Q: What does r2SCAN give for AgCrZrS4 (P2/m)?
A: The m_h* at 9° from [101] is 0.25 m_0, the m_h* at 7° from [10−1] is 0.77 m_0 and the m*_h,b is 1.7 m_0.

Task: estimate the r²SCAN+U result for Fr3UF7 (Cm).
Answer: magnetic moment per atom 0.18 μB/atom

Task: estimate the r²SCAN+rVV10 result for Rb3DyTm2Te6 (C2/m).
Answer: energy offset between the first and second valence bands 0.00 eV

Task: estimate the r2SCAN result for Ca3Cu8Ga (R3m).
Answer: avg. Bader charge (Ca) 1.29 e, avg. Bader charge (Cu) -0.45 e and avg. Bader charge (Ga) -0.26 e